DFT results

Task: estimate the HSE06 + SOC result for triclinic GaSe2 (P1).
Answer: undoped Seebeck coefficient with scattering by density of states (900 K) -816 μV/K

Task: estimate the HSE06 + SOC result for monoclinic gallium(III) telluride (Cc).
Answer: undoped Seebeck coefficient with scattering by density of states (600 K) 357 μV/K and undoped Seebeck coefficient with scattering by density of states (900 K) 214 μV/K